DFT results

DFT-r2SCAN predicts that Ba2Ga2SiO7 (P21) has an E_above_hull of 0.0 meV per atom, a crystal binding energy relative to isolated atoms of 5.65 eV atom⁻¹ and a mass density of 4.95 g/cm³.

DFT-r2SCAN predicts that MnPd4Zn5 intermetallic (P4/mmm) has a fractional change in magnetic moment per fractional change in volume of 0.63 and a bulk modulus of 139 GPa.